DFT results

| Compound | System | Theory | Remark | Result |
|---|---|---|---|---|
| CO bound to hydroxylated monoclinic HfO<sub>2</sub>(-111), areal OH densities: terminal 2.3/nm², bridging 2.3/nm² | not dissociated, surface concentration 0.76E14 cm-2 | r2SCAN+rVV10 | - | shortest bond from adsorbate C to surface Hf 2.54 Å; largest change in C-O bond length on adsorption -0.004 Å |
| C<sub>2</sub>H<sub>5</sub> on the mixed hafnium/nitrogen-terminated HfN (100) surface | - | rev-vdW-DF2 | the program warned about an electronic state | shortest C–Hf bond length between adsorbate and surface 2.31 Å; maximum C-H bond length within the adsorbate 1.12 Å; length of the C–C bond in the adsorbed state 1.53 Å |